- WS2, doped with 10^20.7 cm⁻³ Nb, grown at 900 °C with anion share 0.8: VASP (PBEsol with hybrid band edges) (remark: an upper limit) decimal logarithm of the compensation charge density in cm⁻³ 12